First-principles data

InGaSSe (space group R3m, No. 160), 2D sheet, thickness of 3 layers by PBE+D3(BJ) → computed energy gap 0.9 eV
RhCuAl4(100) surface (space group I422, No. 97), 8.9 Å thick film by PBE → computed energy gap 0.0 eV
Rb4HCl3(110) surface (space group P4/mmm, No. 123), 16.1 Å thick film by PBEsol → E_vac − E_CBM 0.9 eV
Ti2P (space group P31m), Sb substituting for P (site 2 of 2), 1 in 9 by PET-MAD-S 1.6 (machine-learned potential) → ΔE_sub 2.0 eV
ordered Sb2Se0.5Te2.5 (space group Cm, No. 8), 2D sheet, thickness of 2 layers by PBE+D3(BJ) (remark: doubtful) → E_vac − E_CBM 4.6 eV
Fe2Co(100) surface (space group Fmmm, No. 69), 4.2 Å thick film by PBEsol → nearest-neighbor distance averaged over all atoms 2.364 Å, extent of the slab's atomic coordinates along the surface normal 2.735 Å, minimum distance between any two atoms 2.357 Å
Si7C3Ge4 (space group Imm2, No. 44) by r2SCAN (remark: doubtful: it includes the strain energy of another functional's geometry) → ΔE_f 0.3 eV per atom
RbAsO3 (space group Pm-3m, No. 221) by LDA → mean atomic volume 11 A^3/atom